## InGa2Al2As5 in #44, neutral Va_Ga (site 2 of 2), 30-atom cell
revTPSS results
net magnetic moment of the simulation cell (spin only): 0.966 Bohr magnetons
maximum site-projected spin moment: 0.092 Bohr magnetons

## TiNbAl6 in #123
r²SCAN results
D(E) averaged from about 0.4 eV below to about 0.4 eV above E_F: 0.304 states/eV per atom

## CaGe2 in P63mc, (10-10) surface, 6.9 Å film
GGA-PBEsol results
D(E) averaged from about 0.2 eV below to about 0.2 eV above E_F: 0.375 states/eV per atom

## InGa3O6 in R3, neutral In-on-Ga antisite (site 2 of 3), 40-atom cell, from the pure elements
PET-OMat-S (machine-learned potential) results
ΔE_f: 0.83 eV